ordered Mg0.5Zn0.5BeTe2 (#82) was studied in r²SCAN, where its atomic volume equals 26.6 Å³ per atom.

Within r2SCAN+U, La3MnON4 (I4/mcm) is found to have an atomic volume of 14.6 Å³ per atom.